Computed values

With r2SCAN+rVV10, we obtain for the reaction SiCl4(g) → SiCl3* + Cl* (dissociative adsorption) at two neighbouring top atoms (bare C and bare C) on otherwise H-covered 4H-SiC(000-1) (0.98 nm² cell) (remark: not checked against measurements) a precursor-state adsorption energy before reaction (negative = bound) of -0.39 eV and a reaction energy with the separated reactants as the zero of energy, to the product of -2.49 eV.